DD-PBE0 gives an interstitial O2 molecule in amorphous Ga2O3 (at a site beside a void where it rests at charge 0 as a triplet O2 molecule, with O bonded to no metal, and O bonded to no metal, Fermi level at the conduction band minimum, against O2 gas) (remark: a learned potential made the glass; not checked against measurements, and a related check on crystals missed; without dispersion; one site in one model) an E^f (q = 0) of 1.73 eV, an E^f (q = -1) of 0.18 eV and an E^f (q = -2) of -1.95 eV.

HSE gives a near-interface Ga dangling bond backed by three N, SiO2 on GaN(1-100) (z = 0.6 Å into GaN, with z = 0 at interface 1) (remark: one site in one model) a total spin moment in charge state +1 of 0.00 μ_B, a distance from the Ga atom to its nearest bonded neighbor, N, in the +1 charge state of 1.862 Å and an IAO partial charge on Ga (charge state +1) of 0.99 e.